Computed values

Q: What does r2SCAN+rVV10 give for Sn2SiSF6 (space group P1)?
A: The magnetic moment is 0.00 μ_B/atom.

Q: What does r2SCAN+rVV10 give for ordered Hg0.75Zn0.25Te (space group I-42m)?
A: The magnetic moment is 0.00 μ_B/atom.

Task: estimate the r2SCAN+rVV10 result for Al3Pd2Ca (space group P6/mmm).
Answer: magnetic moment 0.00 μ_B/atom

Task: estimate the r2SCAN+rVV10 result for half-Heusler IrTiAs.
Answer: magnetic moment 0.00 μ_B/atom

Task: estimate the GGA-PBEsol result for HgSO4 (space group Pmn21).
Answer: magnetic moment 0.00 μ_B/atom

Q: What does r2SCAN+D4 give for HgF2 (space group Fm-3m)?
A: The magnetic moment is 0.00 μ_B/atom.

Q: What does r2SCAN meta-GGA give for WAlNaO5 (space group Cc)?
A: The magnetic moment is 0.00 μ_B/atom.

Q: What does r2SCAN meta-GGA give for LaPtAs (space group I41md)?
A: The magnetic moment is 0.00 μ_B/atom.

Q: What does r2SCAN meta-GGA give for Tl2SrLi (space group Fm-3m)?
A: The magnetic moment is 0.00 μ_B/atom.

Task: estimate the r2SCAN meta-GGA result for MgNi (space group P4/mmm).
Answer: magnetic moment 0.00 μ_B/atom

Task: estimate the r2SCAN+D4 result for S4N4 (space group I-4m2).
Answer: magnetic moment 0.00 μ_B/atom

Task: estimate the r2SCAN+rVV10 result for SnMgF6 (space group R-3).
Answer: magnetic moment 0.00 μ_B/atom